With PBEsol, we obtain for trigonal Mg₃SbBi (P3m1) (-0.8% biaxial strain in the (0001) plane) a lowest optical phonon at the zone centre (negative if imaginary) of 66.15 cm⁻¹.